Relaxed structures from a DFT study of interstitial Cu in B4C (Cm)

They can include metastable forms and reference structures, such as a clean host or a free molecule. Learned potentials proposed many of the starting structures, and made any amorphous part.

A periodic cell (B96C24Cu, charge +1), relaxed in r2SCAN with forces of up to 0.17 eV/Å left:
121
Lattice="-4.8622 0 8.8409 -8.7521 -5.594 -0.0004 8.7521 -5.594 0.0004" pbc="T T T"
B 4.346 -8.403 0.003
B 4.385 -2.81 0.01
B 0.883 -9.744 0.531
B 0.884 -7.061 0.53
B -3.499 -6.965 0.532
B 5.211 -6.954 0.525
B -3.539 -4.256 0.523
B 0.942 -4.241 0.496
B 5.255 -4.246 0.533
B 0.945 -1.377 0.496
Cu -0.314 -2.807 1.301
B -0.564 -10.253 1.44
B -1.996 -9.297 1.355
B -4.937 -7.492 1.441
B -1.996 -7.511 1.352
B 3.789 -7.498 1.442
B -6.344 -6.487 1.363
B -0.565 -6.548 1.442
B 2.385 -6.523 1.357
B -0.585 -4.794 1.444
B -6.367 -4.691 1.356
B 2.409 -4.727 1.361
B -4.963 -3.71 1.444
B -2.08 -3.749 1.358
B 3.815 -3.716 1.444
B -2.081 -1.87 1.357
B -0.586 -0.819 1.448
B 0.952 -9.761 2.286
B -7.771 -6.988 2.303
B -3.429 -6.979 2.282
B 0.952 -7.042 2.285
B 5.286 -6.973 2.297
B -3.465 -4.237 2.294
B 0.981 -4.221 2.304
B 5.324 -4.23 2.282
B -2.555 -8.401 2.801
B -6.916 -5.58 2.809
B 1.837 -5.629 2.809
B -2.607 -2.807 2.822
B -4.348 -8.402 2.915
B -8.716 -5.581 2.923
B 0.037 -5.629 2.924
B -4.384 -2.809 2.921
C 1.074 -8.402 3.117
C -3.307 -5.609 3.111
C 5.444 -5.6 3.112
C 1.074 -2.808 3.135
B -0.269 -8.402 3.597
B -4.642 -5.612 3.606
B 4.109 -5.596 3.606
B -0.271 -2.808 3.655
C -1.61 -8.402 4.09
C -5.983 -5.598 4.101
C 2.768 -5.611 4.101
C -1.633 -2.808 4.091
B -6.787 -8.404 4.444
C -5.07 -8.402 4.406
C -9.451 -5.598 4.403
B -2.432 -5.608 4.428
C -0.699 -5.611 4.403
B -6.813 -2.809 4.438
C -5.091 -2.807 4.409
B -2.431 -0.012 4.428
B -1.559 -9.761 4.952
B -5.933 -6.962 4.959
B -1.559 -7.044 4.951
B 2.812 -6.967 4.963
B -5.939 -4.244 4.961
B -1.564 -4.171 4.957
B 2.82 -4.25 4.96
B -1.562 -1.446 4.956
B -4.425 -9.305 5.776
B -4.424 -7.503 5.774
B -8.801 -6.507 5.768
B -0.05 -6.507 5.771
B -8.802 -4.706 5.769
B -0.049 -4.707 5.766
B -4.43 -3.711 5.772
B -4.43 -1.91 5.771
B -3.001 -10.289 5.859
B -7.376 -7.492 5.863
B 1.37 -7.491 5.866
B -3.001 -6.513 5.862
B -3.005 -4.697 5.863
B -7.383 -3.716 5.867
B 1.375 -3.715 5.867
B -3.005 -0.917 5.865
B -1.483 -9.775 6.696
B -5.863 -6.98 6.704
B -1.482 -7.028 6.694
B 2.885 -6.977 6.71
B -5.867 -4.233 6.707
B -1.485 -4.183 6.701
B 2.889 -4.229 6.704
B -1.485 -1.432 6.7
B -4.99 -8.401 7.219
B -9.362 -5.606 7.213
B -0.609 -5.603 7.213
B -4.992 -2.808 7.203
B -6.783 -8.402 7.337
B -11.15 -5.594 7.328
B -2.397 -5.616 7.328
B -6.799 -2.809 7.334
C -1.365 -8.401 7.516
C -5.731 -5.609 7.532
C 3.022 -5.601 7.533
C -1.329 -2.807 7.522
B -2.71 -8.401 7.972
B -7.079 -5.609 7.999
B 1.674 -5.601 7.999
B -2.67 -2.808 7.982
C -4.037 -8.402 8.503
C -8.42 -5.608 8.504
C 0.333 -5.601 8.504
C -4.012 -2.808 8.467
B -4.85 -11.165 8.84
C -7.503 -8.402 8.826
C -11.86 -5.57 8.818
B -4.851 -5.642 8.839
C -3.108 -5.64 8.818
C -7.567 -2.807 8.81
